{"compound": "CuV5O12", "space_group": "C2", "method": "HSE06", "computed band gap [eV]": 1.38}